Simulation summary

optB88-vdW//r2SCAN+rVV10 run on a-SiO₂ with a surface OH coverage of 4.1 per nm², reaction [C4H7O2]* + Hf(NMe2)4 → NMe2* + [C4H7O2]Hf(NMe2)3 (Hf(NMe2)4 = tetrakis(dimethylamido)hafnium) at a full inhibitor layer of butanoic acid (bound by nPrCOOH + OH* → C4H7O2* + H2O; 3.4 per nm²), less one molecule per cell,, 1.45 nm² periodic slab model (remark: not checked against measurements; a higher saddle may lie on the way; an unconfirmed saddle; one patch of a glass that a learned potential made; the slab has a lower form) finished: energy of the transition state with respect to the separated reactants = -0.08 eV, ΔE‡ (from the adsorbed state) = 1.19 eV